DFT results

When the gas-phase reaction NbCl4 → NbCl3 + Cl is calculated with a collision-limit estimate on CCSD(T)//PBE0-D3(BJ) (remark: not checked against measurements), the log10 of an upper bound on the high-pressure rate constant in s⁻¹ (200 °C) is -26.1, the log10 of an upper bound on the high-pressure rate constant in s⁻¹ (300 °C) is -18.5 and the log10 of an upper bound on the high-pressure rate constant in s⁻¹ (400 °C) is -13.2.
When the gas-phase reaction PtF → Pt + F is calculated with a collision-limit estimate on CCSD(T)//PBE0-D3(BJ) (remark: not checked against measurements; spin-orbit coupling is treated only roughly; a ground state's spin is unsure), the log10 of an upper bound on the high-pressure rate constant in s⁻¹ (200 °C) is -16.6, the log10 of an upper bound on the high-pressure rate constant in s⁻¹ (300 °C) is -11.1 and the log10 of an upper bound on the high-pressure rate constant in s⁻¹ (400 °C) is -7.1.
We ran a collision-limit estimate on PBE0-D3(BJ) on the gas-phase reaction B(NEtMe)3 → B(NEtMe)2 + NEtMe (remark: not checked against measurements) and found that its log10 of an upper bound on the high-pressure rate constant in s⁻¹ (200 °C) is -26.2, its log10 of an upper bound on the high-pressure rate constant in s⁻¹ (300 °C) is -17.9 and its log10 of an upper bound on the high-pressure rate constant in s⁻¹ (400 °C) is -12.1.
When the gas-phase reaction InMe2(Me-amd) → InMe2 + Me-amd (Me-amd: N,N'-dimethylacetamidinato) is calculated with a collision-limit estimate on ωB97M-V//PBE0-D3(BJ) (remark: not checked against measurements), the log10 of an upper bound on the high-pressure rate constant in s⁻¹ (200 °C) is -19.2, the log10 of an upper bound on the high-pressure rate constant in s⁻¹ (300 °C) is -12.4 and the log10 of an upper bound on the high-pressure rate constant in s⁻¹ (400 °C) is -7.5.